{"formula": "AuSn (10-10) [P63/mmc]/SrTiO3 (100) [Pm-3m], coincidence cell 2", "xc": "r²SCAN+rVV10", "remark": "this method failed a lab check: work of separation", "work of separation [J/m²]": 0.739}
{"formula": "ScNi2 (111) [Fd-3m]/PrOCl (001) [P4/nmm]", "xc": "r²SCAN+rVV10", "remark": "this method failed a lab check: work of separation", "work of separation [J/m²]": 0.693}
{"formula": "Ga2Te5 (101) [I4/m]/SrZn2As2 (10-11) [P-3m1]", "xc": "r²SCAN+rVV10", "work of separation [J/m²]": 0.334, "shortest distance across [Å]": 2.72, "interface dipole [eV]": 0.485}
{"formula": "I41/amd Sn(101) on Pm-3m HoTl(110)", "xc": "r²SCAN+rVV10", "work of separation [J/m²]": 1.64, "shortest distance across [Å]": 2.92, "contact potential [eV]": 0.336}
{"formula": "GeO2 (100) [P42/mnm]/Tm2O2S (01-11) [P-3m1]", "xc": "r²SCAN+rVV10", "work of separation [J/m²]": 0.798, "shortest distance across [Å]": 1.80, "interface dipole [eV]": 0.956}
{"formula": "Mo (110) coating on K-terminated KMgF3 (001)", "xc": "r²SCAN+rVV10", "remark": "this method failed a lab check: a work of adhesion's change between two substrates", "work of separation [J/m²]": 0.300, "work of adhesion (at most twice the metal's surface energy) [J/m²]": 0.305, "contact angle [degrees]": 155}
{"formula": "Li (110) [Im-3m]/Ru5Si3 (010) [Pbam]", "xc": "r²SCAN+rVV10", "work of separation [J/m²]": 2.51, "shortest distance across [Å]": 2.45, "contact potential [eV]": -1.27}
{"formula": "Pd (111) [Fm-3m]/Cu (111) [Fm-3m], coincidence cell 2", "xc": "r²SCAN+rVV10", "work of separation [J/m²]": 3.81, "shortest distance across [Å]": 2.39, "contact potential [eV]": 0.316}
{"formula": "Si3Ge (110) [P-4m2] [diamond structure (100)]/RbBr (100) [Fm-3m]", "xc": "r²SCAN+rVV10", "work of separation [J/m²]": 0.283, "shortest distance across [Å]": 2.60, "interface dipole [eV]": 1.14}
{"formula": "Ru (0001) coating on PbO (001)", "xc": "r²SCAN+rVV10", "remark": "this method failed a lab check: a work of adhesion's change between two substrates", "work of separation [J/m²]": 1.15, "work of adhesion (at most twice the metal's surface energy) [J/m²]": 1.15, "contact angle [degrees]": 130}
{"formula": "TiN (100) [Fm-3m]/Au (100) [Fm-3m]", "xc": "r²SCAN+rVV10", "work of separation [J/m²]": 1.68, "shortest distance across [Å]": 2.75, "contact potential [eV]": -2.33}
{"formula": "SnO (001) [P4/nmm]/InN (11-20) [P63mc]", "xc": "r²SCAN+rVV10", "work of separation [J/m²]": 0.626, "shortest distance across [Å]": 2.19, "interface dipole [eV]": -0.470}
{"formula": "Pd3S (001) [Cmcm]/CrO2 (100) [P42/mnm]", "xc": "r²SCAN+rVV10", "work of separation [J/m²]": 1.43, "shortest distance across [Å]": 2.02, "contact potential [eV]": -1.74}
{"formula": "CaCd2As2 (0001) [P-3m1]/Si (100) [Fd-3m], coincidence cell 3", "xc": "r²SCAN+rVV10", "work of separation [J/m²]": 1.21, "shortest distance across [Å]": 2.47, "interface dipole [eV]": -1.37}
{"formula": "HfO2 (100) [P42/nmc]/CaSb2O6 (10-12) [P-31m]", "xc": "r²SCAN+rVV10", "work of separation [J/m²]": 1.84, "shortest distance across [Å]": 1.99, "interface dipole [eV]": -0.638}
{"formula": "Pnma Sb2S3(100) on P-3m1 HfSe2(0001)", "xc": "r²SCAN+rVV10", "work of separation [J/m²]": 0.239, "shortest distance across [Å]": 3.38, "interface dipole [eV]": -0.0330}
{"formula": "Sr2NI (0001) [R-3m]/CuGaSe2 (101) [I-42d]", "xc": "r²SCAN+rVV10", "work of separation [J/m²]": 0.253, "shortest distance across [Å]": 2.73, "interface dipole [eV]": -0.343}
{"formula": "Na (100) [Im-3m]/TaNi2 (001) [I4/mmm]", "xc": "r²SCAN+rVV10", "work of separation [J/m²]": 1.82, "shortest distance across [Å]": 2.97, "contact potential [eV]": -2.51}
{"formula": "NbN (100) [Fm-3m]/Cu (111) [Fm-3m]", "xc": "r²SCAN+rVV10", "work of separation [J/m²]": 1.96, "shortest distance across [Å]": 2.58, "contact potential [eV]": -1.71}
{"formula": "F-43m BAs(110) on I4/mmm Ba2ZrS4(001)", "xc": "r²SCAN+rVV10", "work of separation [J/m²]": 0.657, "shortest distance across [Å]": 1.98, "interface dipole [eV]": 2.33}
{"formula": "Mg2NF (101) [I41/amd]/K2Te (110) [Fm-3m], coincidence cell 2", "xc": "r²SCAN+rVV10", "work of separation [J/m²]": 0.523, "shortest distance across [Å]": 2.63, "interface dipole [eV]": -0.183}
{"formula": "Li (111) [Im-3m]/TaGe2 (0001) [P6222]", "xc": "r²SCAN+rVV10", "work of separation [J/m²]": 2.19, "shortest distance across [Å]": 2.47, "contact potential [eV]": -1.60}
{"formula": "Bi2O2Se (101) [I4/mmm]/MgI2 (0001) [P-3m1]", "xc": "r²SCAN+rVV10", "work of separation [J/m²]": 0.246, "shortest distance across [Å]": 3.51, "interface dipole [eV]": 0.133}
{"formula": "NaO (10-10) [P-62m]/CaCN2 (01-12) [R-3m]", "xc": "r²SCAN+rVV10", "work of separation [J/m²]": 0.857, "shortest distance across [Å]": 2.31, "interface dipole [eV]": -0.535}